Compound, Space group, System, Method, Remark, Result, lab value
TiAgAl2, P4/mmm, -, EAM (force field), doubtful: it relaxed to a cell whose proportions differ from the given one's by over 8%, volume per atom 17.3 Å³ per atom, -
Mg2 O5 Zn3, No. 44, "(001) biaxial strain, ε = -0.5%", HSE06@PBE, -, calculated VBM–CBM gap 3.21 eV, "Zn0.6Mg0.4O (alloy, wurtzite, P63mc): optical gap = 4.35 eV (film, 298 K, approximate, excitonic absorption edge, barrier layers, optical transmittance)"
Co3 Fe4 Rh1, No. 123, "(001) biaxial strain, ε = -3.6%", GGA-PBEsol, -, net magnetic moment μ 2.13 μB per atom, -
Fe2 Ga1 Sb1, No. 4, "(001) biaxial strain, ε = -2.4%", GGA-PBE, -, maximum distance from Sb to its first-shell neighbors 3.092 angstrom; out-of-plane strain ε⊥ for the (001) orientation 2.326 %, -